Computed values

We ran r2SCAN on W substituting for Al at the Σ5 (210)[001] symmetric tilt grain boundary in RuAl with the CsCl structure (solute at the Al site with the most free volume, 1 atom per 1.19 nm²) (remark: not checked against measurements) and found that its segregation energy E_seg (zero: solute substituting in bulk RuAl, negative: bound) is 0.17 eV.